Computed values

methylated a-SiO₂ representing SiOCH, with surface densities of 2.8 nm⁻² for Si-CH₃ and 1.4 nm⁻² for OH, reaction O-H* + HfCp2Cl2 → O-Hf(C5H5)2Cl* + HCl (HfCp2Cl2 = dichlorobis(cyclopentadienyl)hafnium), supercell area of 1.45 nm²
functional: r²SCAN+rVV10
remark: this method missed its lab check on barriers; one patch of a glass that a learned potential made; the slab may have a lower form
activation barrier from the adsorbed state: 0.64 eV
ΔE‡ relative to the separated reactants: -0.25 eV